## Cu4TiHf2Si4 (C2/m), neutral V_Si center (next to 6 Cu, 2 Hf and 1 Ti), vs. pure elements, 33 atoms/cell
PBEsol results
formation energy: 2.2 eV

## ordered Mg0.5Zn0.5O (I-42d), Mn_Zn center, (001)-oriented, in-plane biaxial strain of +0.75%, 1 of 8 sites doped
PBEsol results
lattice parameter along the a axis: 4.576 Å
c-axis length: 9.125 Å
mean distance between the dopant and its 4 nearest neighbours: 2.021 Å
volume change per atom: 0.402 %

## Al6N3P2As (Pm), Te_As center, 1 out of 4
SevenNet-0 (machine-learned potential) results
substitutional energy: 0.6 eV

## In6Zr5Y(001) (Immm), 13.4-Å-thick slab
SevenNet-l3i5 (machine-learned potential) results
γ_surf: 1.1 J m⁻²